DFT results

Within HISS, near-interfacial aluminum vacancy in the Al₂O₃/Al₀.₂₅Ga₀.₇₅N(0001) system (4.1 Å inside Al₀.₂₅Ga₀.₇₅N from its N-polar (0001̄) interface with Al₂O₃ (interface 2), bonded to 4 N) (remark: one site in one model; a metastable level in HSE06; the defect moves or rebonds away from this site; the same calculation in HSE06 missed its lab check) is found to have a transition level above valence band of Al0.25Ga0.75N (+3/+2) of 1.40 eV.